NiCoFe (space group P3m1, trigonal) by MACE-MPA-0 (machine-learned potential) -> elastic constant C44 60.52 GPa
anatase titanium dioxide (space group I41/amd, tetragonal) by PBEsol -> static dielectric constant ε0 48.6 [expt.: static permittivity 31 (anatase, 298 K, at 1 MHz)]